Simulation summary

Crystal; Theory; Remark; Sharvin-corrected specific resistance [fΩ m²]; Mean reflection coefficient for electrons arriving from the (11 11 -4) grain [%]; Mean reflection coefficient for electrons arriving from the (1 1 16) grain [%]; Specific Landauer conductance (per unit area) [×10¹⁵ S/m²]
Σ3 CSL asymmetric tilt boundary in bcc W (GB planes (11 11 -4) and (1 1 16), rotation axis [1-10]); r2SCAN + Landauer transport; "this method missed its lab check; may not be converged"; 1.67; 57.3; 60.2; 0.3515